DFT results

Q: What does PBEsol on r2SCAN+rVV10 geometries give for a free-standing ZrO2 slab (parent phase: polar orthorhombic Pca21, orientation: (100), cation layers: 6) (polar c axis, 2 O adsorbed as peroxide per 26 Å² cell on each surface) (remark: not checked against measurements; the bare film is only metastable)?
A: The energy of the peroxide-bearing film minus that of the bare film and the O2 consumed, per added O is 0.215 eV.